First-principles data

Task: estimate the SevenNet-0 (machine-learned potential) result for HfNbTi$_{2}$O$_{8}$ [Pmmm] (+2% biaxial strain parallel to (001), zero out-of-plane strain).
Answer: energy relative to the unstrained cell 14.47 meV/atom and mean in-plane stress, positive in tension 9.559 GPa

Q: What does DFT (PBE) give for Ge$_{5}$Sn [P-62m]?
A: The lowest optical phonon at the zone centre (negative if imaginary) is 46.11 cm⁻¹.